ordered Ru3Zn2Si0.5Ge0.5 (C2/m, monoclinic); LDA (VWN) (remark: doubtful: it includes the strain energy of another functional's geometry); E_mix (ref. Ru3Zn2Si and Ru3Zn2Ge, both Cmmm) 2.268 meV/atom